Within r²SCAN + Boltzmann transport, fcc Ir(111) surface with one F adatom per surface cell (102 Å² surface supercell) (remark: this method missed its lab check) is found to have a fraction of drift momentum lost in surface scattering, 1 - p (0 if specular) of 0.601, a slope of film resistivity versus inverse thickness per surface, thick-film limit of 3.52 μΩ cm nm, a σ_diff per defect of 9.7 Å² and a Δ(ρt)/nd with nd in nm⁻² (clean surface as reference) of 0.57 μΩ cm nm.
MnP-type NiSi(010) surface with an annealed, randomly deposited C coverage of 7.9 nm⁻² (mean value from 2 model surfaces, 114 Å² per periodic surface cell) was studied in LAK + Boltzmann transport (remark: the same calculation in r2SCAN missed its lab check on pure metals), where its fraction of drift momentum lost in surface scattering, 1 - p (0 if specular) equals 0.715, its resistivity size-effect coefficient per surface, Δρ × t, thick-film limit, average over current directions equals 15.55 μΩ cm nm, its surface-scattering contribution to the resistivity–thickness product per surface, thick-film limit, current along [100] equals 11.96 μΩ cm nm and its surface-scattering contribution to the resistivity–thickness product per surface, thick-film limit, current along [001] equals 19.15 μΩ cm nm.
Cl/bcc-Mo(211) (4.1 atoms nm⁻², randomly deposited, then annealed) (mean value from 2 model surfaces, 146 Å² per periodic surface cell) was studied in r²SCAN + Boltzmann transport (remark: this method missed its lab check; the samples are probably one ordered structure), where its fraction of drift momentum lost in surface scattering, 1 - p (0 if specular) equals 0.655, its resistivity size-effect coefficient per surface, Δρ × t, thick-film limit, average over current directions equals 7.52 μΩ cm nm, its surface-scattering contribution to the resistivity–thickness product per surface, thick-film limit, current along [1-1-1] equals 6.75 μΩ cm nm and its surface-scattering contribution to the resistivity–thickness product per surface, thick-film limit, current along [01-1] equals 8.28 μΩ cm nm.
Al-terminated D513 Pd2Al3(0001) with a flat, clean surface (slab cut with (Pd) as the second layer, 1.02 Å beneath the top one, primitive surface mesh) was studied in LAK + Boltzmann transport (remark: the same calculation in r2SCAN missed its lab check on pure metals), where its fraction of drift momentum lost in surface scattering, 1 - p (0 if specular) equals 0.091, its slope of film resistivity versus inverse thickness per surface, thick-film limit equals 1.94 μΩ cm nm, its fraction of drift momentum lost in electron scattering, 1 - p, before relaxation (0 if specular) equals 0.095 and its (ρ_film − ρ0)·t/2 for a thick film with two identical, totally diffuse surfaces equals 21.38 μΩ cm nm.
Within LAK + Boltzmann transport, hcp Ru(0001) under a graphene monolayer (101 Å² surface cell) (remark: the same calculation in r2SCAN missed its lab check) is found to have a fraction of drift momentum lost in surface scattering, 1 - p (0 if specular) of 0.319 and a slope of film resistivity versus inverse thickness per surface, thick-film limit of 2.28 μΩ cm nm.
Al-terminated θ-CuAl2(100) roughened by 0.5 monolayer of its own atoms on random lattice sites (slab cut with its surface layer 1.09 Å above the adjacent (Al) layer, cell cross section 115 Å², mean of 2 samples) was studied in r²SCAN + Boltzmann transport (remark: this method missed its lab check on pure metals; the bare face reconstructs in this cell), where its fraction of drift momentum lost in surface scattering, 1 - p (0 if specular) equals 0.766, its resistivity size-effect coefficient per surface, Δρ × t, thick-film limit, average over current directions equals 11.17 μΩ cm nm, its surface-scattering contribution to the resistivity–thickness product per surface, thick-film limit, current along [001] equals 10.00 μΩ cm nm and its surface-scattering contribution to the resistivity–thickness product per surface, thick-film limit, current along [010] equals 12.34 μΩ cm nm.
Within r²SCAN + Boltzmann transport, hcp Ru(0001) under a thin melt-quenched SiO2 layer deposited with about 4 extra O atoms per nm² (layer of 42 atoms per nm², mean of 2 samples, 101 Å² surface cell) (remark: this method missed its lab check; a learned potential made the layer) is found to have a fraction of drift momentum lost in surface scattering, 1 - p (0 if specular) of 0.630 and a slope of film resistivity versus inverse thickness per surface, thick-film limit of 4.51 μΩ cm nm.
Within PBEsol + Boltzmann transport, Ru adatom on Si-terminated CoSi2(111) (fluorite structure), one per surface cell (termination with the outermost layer 0.77 Å above the (Co) layer beneath it, 147 Å² surface supercell) (remark: the same calculation in r2SCAN missed its lab check on pure metals) is found to have a fraction of drift momentum lost in surface scattering, 1 - p (0 if specular) of 0.707, a slope of film resistivity versus inverse thickness per surface, thick-film limit of 13.14 μΩ cm nm, a σ_diff per defect of 54.7 Å² and a Δ(ρt)/nd with nd in nm⁻² (clean surface as reference) of 10.17 μΩ cm nm.